Simulation summary

[LDA] Pca21-phase ZrO₂ doped with 6.25% Al and 3.12% Ce (cation-site basis) and containing 1.56% compensating O vacancies (O-site basis), cell relaxed to zero stress, single Zr₂₉Al₂CeO₆₃ SQS, all units switched together through Pbcm, oxygen penetrating the cation planes (remark: not checked against measurements): transition-state energy for polarization switching, relative to the initial polar state = 127.7 meV per formula unit, reaction energy of polarization switching, E_final − E_initial, without dopant rearrangement = 22.0 meV per formula unit, P_s = ΔP/2 along the c axis = 76.3 μC/cm²
[r2SCAN+rVV10] polar orthorhombic (Pca21) ZrO2 with Y on 6.25% of the cation sites, Si on 3.12% of the cation sites and compensating vacancies on 1.56% of the O sites, stress-free, one quasi-random Zr29Y2SiO63 cell, uniform polarization reversal with oxygen crossing the cation planes, through Pbcm (remark: not checked against measurements): transition-state energy for polarization switching, relative to the initial polar state = 124.5 meV per formula unit, reaction energy of polarization switching, E_final − E_initial, without dopant rearrangement = 9.6 meV per formula unit, P_s = ΔP/2 along the c axis = 71.5 μC/cm²
[HSE06 on r2SCAN+rVV10 geometries] wurtzite Al₀.₈₃Sc₀.₁₇N containing 4.17 at.% lutetium relative to total cations, zero stress, one Al₃₈Sc₈Lu₂N₄₈ SQS supercell, best unconstrained minimum-energy path found for switching 48 f.u. (remark: not checked against measurements): transition-state energy for polarization switching, relative to the initial polar state = 70.8 meV per formula unit
[r2SCAN+rVV10] polar orthorhombic (Pca21) HfO2 with Ti on 25% of the cation sites, stress-free, one quasi-random Hf24Ti8O64 cell, uniform polarization reversal with the polar and spacer layers swapping roles (remark: not checked against measurements): transition-state energy for polarization switching, relative to the initial polar state = 17.9 meV per formula unit, reaction energy of polarization switching, E_final − E_initial, without dopant rearrangement = -11.2 meV per formula unit, P_s = ΔP/2 along the c axis = 46.4 μC/cm²
[GGA-PBEsol] wurtzite Al₀.₇₅Sc₀.₂₅N containing 8.33 at.% yttrium relative to total cations, (0001) film, +2% biaxial strain, Al₃₂Sc₁₂Y₄N₄₈ SQS cell, homogeneous polarization switching via the h-BN-like structure (remark: not checked against measurements): transition-state energy for polarization switching, relative to the initial polar state = 120.4 meV per formula unit, reaction energy of polarization switching, E_final − E_initial, without dopant rearrangement = 12.0 meV per formula unit
[HSE06 on r2SCAN+rVV10 geometries] wurtzite GaN with 4.17% Ca and 4.17% Si on the cation sublattice, zero stress, one Ga₄₄Ca₂Si₂N₄₈ SQS supercell, best unconstrained minimum-energy path found for switching 48 f.u. (remark: not checked against measurements): transition-state energy for polarization switching, relative to the initial polar state = 103.0 meV per formula unit
[r2SCAN+rVV10] polar orthorhombic (Pca21) HfO₂ with Al on 6.25% of the cation sites and compensating vacancies on 1.56% of the O sites, zero stress, single Hf₃₀Al₂O₆₃ SQS, homogeneous polarization switching via the tetragonal phase (remark: not checked against measurements; the tetragonal structure is distorted): transition-state energy for polarization switching, relative to the initial polar state = 60.1 meV per formula unit, reaction energy of polarization switching, E_final − E_initial, without dopant rearrangement = 38.3 meV per formula unit, P_s = ΔP/2 along the c axis = 44.5 μC/cm²
[r2SCAN+rVV10] polar orthorhombic (Pca21) HfO2, (001) film at -3% biaxial strain, uniform polarization reversal with the polar and spacer layers swapping roles (remark: not checked against measurements): transition-state energy for polarization switching, relative to the initial polar state = 93.1 meV per formula unit, P_s = ΔP/2 along the c axis = 63.7 μC/cm²
[LDA] polar orthorhombic (Pca21) HfO₂ with Ca on 3.12% of the cation sites and compensating vacancies on 1.56% of the O sites, (111) film, +1% biaxial strain, Hf₃₁CaO₆₃ SQS cell, homogeneous polarization switching via the tetragonal phase (remark: not checked against measurements; the tetragonal structure is no minimum here, so the path may pass by others): transition-state energy for polarization switching, relative to the initial polar state = 54.2 meV per formula unit, reaction energy of polarization switching, E_final − E_initial, without dopant rearrangement = 13.1 meV per formula unit, P_s = ΔP/2 along the c axis = 50.1 μC/cm²
[GGA-PBEsol] Hf₀.₅Zr₀.₅O₂, polar orthorhombic Pca21 structure, O sublattice 3.12% vacant with no charge compensation, zero stress, single Hf₁₆Zr₁₆O₆₂ SQS, homogeneous polarization switching via the tetragonal phase (remark: not checked against measurements): transition-state energy for polarization switching, relative to the initial polar state = 62.7 meV per formula unit, reaction energy of polarization switching, E_final − E_initial, without dopant rearrangement = 0.8 meV per formula unit, P_s = ΔP/2 along the c axis = 56.5 μC/cm²
[r²SCAN] wurtzite AlN containing 16.7 at.% indium relative to total cations, (0001) film, in-plane biaxial strain 0%, a single quasi-random Al₄₀In₈N₄₈ configuration, best (lowest) unconstrained path found for reversing P in 48 f.u. (remark: not checked against measurements): transition-state energy for polarization switching, relative to the initial polar state = 98.8 meV per formula unit
[r²SCAN] wurtzite ZnO containing 16.7 at.% strontium relative to total cations, zero stress, one Zn₄₀Sr₈O₄₈ SQS supercell, best unconstrained minimum-energy path found for switching 48 f.u. (remark: not checked against measurements): transition-state energy for polarization switching, relative to the initial polar state = 35.6 meV per formula unit
[r²SCAN] Pca21-phase HfO₂ doped with 3.12% La and 3.12% Sc (cation-site basis) and containing 1.56% compensating O vacancies (O-site basis), zero stress, single Hf₃₀LaScO₆₃ SQS cell, homogeneous polarization switching with polar and spacer layers interchanged (remark: not checked against measurements; another path to the same state is lower): transition-state energy for polarization switching, relative to the initial polar state = 66.4 meV per formula unit
[HSE06 on r2SCAN+rVV10 geometries] wurtzite GaN with 12.5% Sr and 12.5% Ti on the cation sublattice, zero stress, one Ga₃₆Sr₆Ti₆N₄₈ SQS supercell, best unconstrained minimum-energy path found for switching 48 f.u. (remark: not checked against measurements): transition-state energy for polarization switching, relative to the initial polar state = 76.4 meV per formula unit
[HSE06 on r2SCAN+rVV10 geometries] polar orthorhombic Hf₀.₅Zr₀.₅O₂ (space group 29) with a cation-site Ti fraction of 6.25%, (001) film, in-plane biaxial strain 0%, a single quasi-random Hf₁₅Zr₁₅Ti₂O₆₄ configuration, best (lowest) unconstrained path found for reversing P in 32 f.u. (remark: not checked against measurements): transition-state energy for polarization switching, relative to the initial polar state = 37.5 meV per formula unit
[r²SCAN] wz-Al₀.₆₇Sc₀.₃₃N with Ti and compensating vacancies on 6.25% and 2.08% of the cation lattice sites, respectively, zero stress, one Al₂₈Sc₁₆Ti₃N₄₈ SQS supercell, best unconstrained minimum-energy path found for switching 48 f.u. (remark: not checked against measurements): transition-state energy for polarization switching, relative to the initial polar state = 42.2 meV per formula unit
[r²SCAN] polar orthorhombic ZrO₂ (space group 29) with a cation-site Ti fraction of 6.25%, (111) layer under equibiaxial strain of 0%, one Zr₃₀Ti₂O₆₄ special quasi-random cell, domain-wall-free switching through Pbcm with oxygen displaced across the cation layers (remark: not checked against measurements): transition-state energy for polarization switching, relative to the initial polar state = 134.9 meV per formula unit, reaction energy of polarization switching, E_final − E_initial, without dopant rearrangement = 0.1 meV per formula unit, P_s = ΔP/2 along the c axis = 71.1 μC/cm²
[LDA] Hf₀.₅Zr₀.₅O₂ (polar orthorhombic, No. 29) doped with Al and Ta on 6.25% and 6.25% of the cation sites respectively, cell relaxed to zero stress, single Hf₁₄Zr₁₄Al₂Ta₂O₆₄ SQS, all units switched together through Pbcm, oxygen penetrating the cation planes (remark: not checked against measurements): transition-state energy for polarization switching, relative to the initial polar state = 139.2 meV per formula unit, reaction energy of polarization switching, E_final − E_initial, without dopant rearrangement = 3.3 meV per formula unit, P_s = ΔP/2 along the c axis = 72.3 μC/cm²
[r²SCAN] wz-ZnO with Sc and compensating vacancies on 4.17% and 2.08% of the cation lattice sites, respectively, zero pressure, single Zn₄₅Sc₂O₄₈ SQS realization, uniform (no nucleation or domain walls) switching through the layered hexagonal structure (remark: not checked against measurements): transition-state energy for polarization switching, relative to the initial polar state = 88.6 meV per formula unit, reaction energy of polarization switching, E_final − E_initial, without dopant rearrangement = -0.3 meV per formula unit
[LDA] polar orthorhombic ZrO₂ (space group 29) with a cation-site Sn fraction of 12.5%, zero stress, single Zr₂₈Sn₄O₆₄ SQS, homogeneous polarization switching via the tetragonal phase (remark: not checked against measurements): transition-state energy for polarization switching, relative to the initial polar state = 33.8 meV per formula unit, reaction energy of polarization switching, E_final − E_initial, without dopant rearrangement = -0.4 meV per formula unit, P_s = ΔP/2 along the c axis = 53.1 μC/cm²
[r2SCAN+rVV10] polar orthorhombic (Pca21) Hf₀.₅Zr₀.₅O₂ with La on 6.25% of the cation sites and compensating vacancies on 1.56% of the O sites, (111) layer under equibiaxial strain of -1%, one Hf₁₅Zr₁₅La₂O₆₃ special quasi-random cell, domain-wall-free switching through Pbcm with oxygen displaced across the cation layers (remark: not checked against measurements): transition-state energy for polarization switching, relative to the initial polar state = 131.8 meV per formula unit, reaction energy of polarization switching, E_final − E_initial, without dopant rearrangement = 8.3 meV per formula unit, P_s = ΔP/2 along the c axis = 64.2 μC/cm², out-of-plane spontaneous polarization = 37.8 μC/cm²
[HSE06 on r2SCAN+rVV10 geometries] Hf₀.₅Zr₀.₅O₂ (polar orthorhombic, No. 29) doped with In and Nb on 12.5% and 12.5% of the cation sites respectively, zero stress, single Hf₁₂Zr₁₂In₄Nb₄O₆₄ SQS cell, homogeneous polarization switching with polar and spacer layers interchanged (remark: not checked against measurements; may be too low, as this method's own top may lie elsewhere; another path to the same state is lower): transition-state energy for polarization switching, relative to the initial polar state = 17.1 meV per formula unit
[r2SCAN+rVV10] wurtzite GaN with 16.7% Mg and 16.7% Hf on the cation sublattice, zero stress, one Ga₃₂Mg₈Hf₈N₄₈ SQS supercell, best unconstrained minimum-energy path found for switching 48 f.u. (remark: not checked against measurements): transition-state energy for polarization switching, relative to the initial polar state = 88.6 meV per formula unit
[LDA] polar orthorhombic (Pca21) ZrO2, (001) film at +2% biaxial strain, uniform polarization reversal with oxygen crossing the cation planes, through Pbcm (remark: not checked against measurements): transition-state energy for polarization switching, relative to the initial polar state = 126.2 meV per formula unit, P_s = ΔP/2 along the c axis = 67.5 μC/cm²
[r²SCAN] ZrO₂ (polar orthorhombic, No. 29) doped with La and Ta on 6.25% and 6.25% of the cation sites respectively, zero stress, single Zr₂₈La₂Ta₂O₆₄ SQS cell, homogeneous polarization switching with polar and spacer layers interchanged (remark: not checked against measurements): transition-state energy for polarization switching, relative to the initial polar state = 26.7 meV per formula unit, reaction energy of polarization switching, E_final − E_initial, without dopant rearrangement = -3.5 meV per formula unit, P_s = ΔP/2 along the c axis = 49.6 μC/cm²
[r2SCAN+rVV10] wurtzite-structure GaN, (0001) epitaxial film, biaxial strain of +3%, spatially uniform P reversal passing through hexagonal BN-like layers (remark: not checked against measurements): transition-state energy for polarization switching, relative to the initial polar state = 440.9 meV per formula unit
[HSE06 on r2SCAN+rVV10 geometries] wurtzite AlN containing 33.3 at.% lutetium relative to total cations, (0001) film, in-plane biaxial strain +3%, a single quasi-random Al₃₂Lu₁₆N₄₈ configuration, best (lowest) unconstrained path found for reversing P in 48 f.u. (remark: not checked against measurements): transition-state energy for polarization switching, relative to the initial polar state = 37.5 meV per formula unit
[GGA-PBEsol] wurtzite GaN containing 8.33 at.% yttrium relative to total cations, (0001) film, -2% biaxial strain, Ga₄₄Y₄N₄₈ SQS cell, homogeneous polarization switching via the h-BN-like structure (remark: not checked against measurements): transition-state energy for polarization switching, relative to the initial polar state = 560.9 meV per formula unit, reaction energy of polarization switching, E_final − E_initial, without dopant rearrangement = 0.3 meV per formula unit
[r2SCAN+rVV10] wurtzite Al₀.₈₃Sc₀.₁₇N containing 12.5 at.% indium relative to total cations, zero stress, one Al₃₄Sc₈In₆N₄₈ SQS supercell, best unconstrained minimum-energy path found for switching 48 f.u. (remark: not checked against measurements): transition-state energy for polarization switching, relative to the initial polar state = 76.0 meV per formula unit
[LDA] polar orthorhombic HfO₂ (space group 29) with a cation-site Sn fraction of 18.8%, zero stress, single Hf₂₆Sn₆O₆₄ SQS, homogeneous polarization switching via the tetragonal phase (remark: not checked against measurements; the tetragonal structure is distorted): transition-state energy for polarization switching, relative to the initial polar state = 65.5 meV per formula unit, reaction energy of polarization switching, E_final − E_initial, without dopant rearrangement = 1.1 meV per formula unit, P_s = ΔP/2 along the c axis = 52.3 μC/cm²
[GGA-PBEsol] wurtzite AlN containing 16.7 at.% lanthanum relative to total cations, (0001) film, +2% biaxial strain, Al₄₀La₈N₄₈ SQS cell, homogeneous polarization switching via the h-BN-like structure (remark: not checked against measurements): transition-state energy for polarization switching, relative to the initial polar state = 315.6 meV per formula unit, reaction energy of polarization switching, E_final − E_initial, without dopant rearrangement = 9.3 meV per formula unit, P_s = ΔP/2 along the c axis = 112.1 μC/cm²
[LDA] wurtzite Al₀.₇₅Sc₀.₂₅N containing 16.7 at.% lanthanum relative to total cations, (0001) film, +2% biaxial strain, Al₂₈Sc₁₂La₈N₄₈ SQS cell, homogeneous polarization switching via the h-BN-like structure (remark: not checked against measurements): transition-state energy for polarization switching, relative to the initial polar state = 183.8 meV per formula unit, reaction energy of polarization switching, E_final − E_initial, without dopant rearrangement = -2.8 meV per formula unit, P_s = ΔP/2 along the c axis = 91.4 μC/cm²